Calculated properties

With r2SCAN+rVV10, we obtain for monolayer MoS2, after adsorbing 11.5 Cl per nm² (1.40 nm² cell) (remark: a rebuilt layer, which a real surface needn't reach; from a provisional projection) a ⟨ICOHP⟩ of intact Mo–S back bonds, before modification, surface Mo sites taking up 1 added Cl of -3.46 eV and a mean ICOHP per intact Mo–S back bond in the modified surface, surface Mo carrying 1 added Cl of -3.64 eV.